| Formula | Symmetry | measured | Functional | Remark | ΔH_f [eV atom⁻¹] |
|---|---|---|---|---|---|
| CsBiCl6 | R-3m | - | WC | doubtful: it includes the strain energy of another functional's geometry | -1.0 |
| niobium monoarsenide | Cmcm, #63 | - | SevenNet-0 (machine-learned potential) | - | -0.6 |
| stannous telluride | P6₃/mmc, #194 | SnTe (Fm-3m): formation enthalpy -60.7 kJ/mol (298 K) | SCAN | doubtful: it includes the strain energy of another functional's geometry | -0.1 |
| Zn₄SbP₃I₄ | Cm, #8 | - | DFT (LDA) | doubtful: it includes the strain energy of another functional's geometry | -0.5 |